First-principles data

AlCp adsorbed on Al/Cu-terminated θ-CuAl2(101); r²SCAN+rVV10//rev-vdW-DF2 (remark: the same calculation in rev-vdW-DF2 missed its lab check on binding energies); harmonic Gibbs free energy of adsorption at 10 Pa and 200 °C: -0.80 eV; harmonic Gibbs free energy of adsorption at 10 Pa and 300 °C: -0.57 eV; harmonic Gibbs free energy of adsorption at 10 Pa and 400 °C: -0.34 eV
HCl on Al-terminated D0₂₃-ZrAl3(110); r²SCAN+rVV10//rev-vdW-DF2 (remark: the same calculation in rev-vdW-DF2 missed its lab check on binding energies); harmonic Gibbs free energy of adsorption at 10 Pa and 200 °C: 0.68 eV; harmonic Gibbs free energy of adsorption at 10 Pa and 300 °C: 0.86 eV; harmonic Gibbs free energy of adsorption at 10 Pa and 400 °C: 1.05 eV
Ir(EtCp)(chd) adsorbed on Ir(100), chd: 1,3-cyclohexadiene; rev-vdW-DF2 (remark: this method missed its lab check on binding energies; an adsorbed state has a lower form, perhaps behind a barrier); harmonic Gibbs free energy of adsorption at 10 Pa and 200 °C: -0.26 eV; harmonic Gibbs free energy of adsorption at 10 Pa and 300 °C: 0.02 eV; harmonic Gibbs free energy of adsorption at 10 Pa and 400 °C: 0.30 eV
CH3NCH2 adsorbed on Al/Ru-terminated RuAl(110); r²SCAN+rVV10//rev-vdW-DF2 (remark: the same calculation in rev-vdW-DF2 missed its lab check on binding energies; the slab's lower magnetic state isn't used); harmonic Gibbs free energy of adsorption at 10 Pa and 200 °C: -0.83 eV; harmonic Gibbs free energy of adsorption at 10 Pa and 300 °C: -0.56 eV; harmonic Gibbs free energy of adsorption at 10 Pa and 400 °C: -0.28 eV